{"formula": "hexagonal germanium dioxide", "case": "Y_Ge–Y_Ge complex, charge 0, atom: Y with 7 O at 2.10 to 3.02 Å, part of the defect", "xc": "r²SCAN", "net Bader charge on Y in the ground state [e]": 2.25}
{"formula": "aluminum nitride", "case": "N_i–Y_Al complex, charge -3, atom: Y with 5 N at 2.13 to 2.40 Å, part of the defect", "xc": "r²SCAN", "net Bader charge on Y in the ground state [e]": 1.93}